According to DFT-HSE06, tetragonal MnCo3Fe6Ni6 (I4mm) (remark: doubtful: it includes the strain energy of another functional's geometry) has an alloy formation enthalpy from the P4mm parent compounds Mn2Fe3Ni3 and Co2Fe3Ni3 of 28.49 meV per atom. At the DFT-PBEsol level, tetragonal Mn3CoFe6Ni6 (I4mm) (remark: doubtful: the cells may be in different spin or electronic states, so their differences needn't come from the stated change) shows an alloy formation enthalpy from the P4mm parent compounds Mn2Fe3Ni3 and Co2Fe3Ni3 of 85.92 meV per atom.